First-principles data

LiRbI₂O₆ [Pm, No. 6] / MS0 / hole effective mass (harmonic mean over directions) 1.045 m₀
YBiF₆ [Fm3̄m, No. 225] / SevenNet-l3i5 (machine-learned potential) / mean atomic volume 22.5 Å3/atom
ScSb₃Se₄Te₂ [Pm, No. 6] / rVV10 / calculated Eg (direct) 0.595 eV
ordered CaGa₀.₅Al₀.₅ [R3m, No. 160] / r²SCAN+D3(BJ) / density of states N(E) averaged over approximately EF ± 0.2 eV 0.477 states/eV per atom / mean Fermi velocity ⟨vF⟩ 3.888 10⁵ m/s / G_Hill 21.25 GPa / Young's modulus (Voigt–Reuss–Hill average) 51.89 GPa / c11 96.50 GPa / c12 17.23 GPa
InCu₂ [Cmcm, No. 63] / MS-B86bl / calculated band gap 0.00 eV
Ir₅Ti [Cmmm, No. 65] / r²SCAN / formation enthalpy -0.49 eV atom⁻¹
AuPd₂ [I4/mmm, No. 139] / HSE12 / minimum optical phonon frequency ω_min at the Γ point (imaginary modes negative) 91.75 cm^-1
In3Al2N3P2 [R3m], on the lattice of Ga3Al2N3P2 / r²SCAN+SOC / density of states N(E) averaged over approximately EF ± 0.2 eV 0.073 states/eV per atom
PdCl₃F [Cm, No. 8] / r²SCAN / nearest-neighbor distance averaged over F atoms 1.966 Å / nearest-neighbor distance averaged over Cl atoms 2.301 Å
ZrYF₆ [Fm3̄m, No. 225], uniaxial strain ∥ [110]: +1% / PET-OMAD-S (machine-learned potential) (remark: without LO-TO splitting) / ω_max(Γ) 572 cm^-1
Mg2AsSbO6 [R-3] / HSE / calculated band gap 2.96 eV
BiMgNaO₄ [I4̄, No. 82], P = 20 GPa / r²SCAN / minimum optical phonon frequency ω_min at the Γ point (imaginary modes negative) 71.56 cm^-1
ScGaAl2N4 [P3m1] / TASK / hole effective mass (harmonic mean over directions) 0.847 m₀
AuMo₂C [P6₃/mmc, No. 194] / r²SCAN+SOC / density of states N(E) averaged over approximately EF ± 0.2 eV 0.601 states/eV per atom
NbTlOBr₄ [C2, No. 5], applied [010]–[100] shear of +5.4% / HSE / calculated band gap 1.77 eV
PbK₂STe [P2₁/m, No. 11] / GGA-PBEsol / formation enthalpy -0.82 eV atom⁻¹